First-principles data

rhombohedral BaCu [R3̄m] by DFT (PBEsol) (remark: doubtful: the average over energy may be far from the value at the Fermi level itself, and can even change the other way) → D(E) averaged from about 0.4 eV below to about 0.4 eV above EF 0.770 states/eV per atom
CuIn4AlO8 [F-43m] by r²SCAN+D3(BJ)-ATM → D(E) averaged from about 0.4 eV below to about 0.4 eV above EF 0.386 states/eV per atom, spin polarisation of the electronic states near the Fermi level -37.62 %, largest single-site spin moment (m_max) 0.177 Bohr magnetons
hexagonal Ti₃AlC₂ [P6₃/mmc], Sb-on-Al substitution, 1 of 8 replaced by optB88-vdW → D(E) averaged from about 0.4 eV below to about 0.4 eV above EF 0.319 states/eV per atom
tetragonal Nb₈CN₄ [P4/mmm] by r²SCAN+SOC → D(E) averaged from about 0.4 eV below to about 0.4 eV above EF 0.550 states/eV per atom
tetragonal CoCuSn₄ [P4/mmm], Fe-on-Cu substitution, 1 of 4 replaced by r2SCAN meta-GGA → D(E) averaged from about 0.4 eV below to about 0.4 eV above EF 0.460 states/eV per atom
tetragonal W₄CoCuAl₁₀ [P4/mmm] by DFT-LDA → D(E) averaged from about 0.4 eV below to about 0.4 eV above EF 0.388 states/eV per atom, spin polarisation of the electronic states near the Fermi level -32.54 %, largest single-site spin moment (m_max) 1.146 Bohr magnetons
triclinic BiIn₂Sb₃Te₉ [P1], neutral interstitial F, supercell of 30 atoms by DFT-LDA → D(E) averaged from about 0.4 eV below to about 0.4 eV above EF 0.374 states/eV per atom
rhombohedral Pt₃Ag₃Te₈ [R3̄m] by DFT (PBEsol) → D(E) averaged from about 0.4 eV below to about 0.4 eV above EF 0.524 states/eV per atom